Simulation summary

When a sheet of IrBr3 is calculated with DFT-PBEsol, the calculated bandgap energy is 1.80 eV. When cadmium tin phosphide (CdSnP2) in R3m is calculated with PET-OMAD-S (machine-learned potential) (remark: without LO-TO splitting), the maximum zone-center phonon frequency (no LO-TO splitting) is 333 cm^-1. When perovskite yttrium scandate is calculated with DFT-PBEsol (remark: doubtful: it includes the strain energy of another functional's geometry), the ΔE_f is -3.64 eV per atom. When SnFe4Zr2C in P4/mmm is calculated with DFT-PBEsol, the lowest q = 0 optical phonon frequency ν_opt (minus sign if imaginary) is -318.7 cm^-1.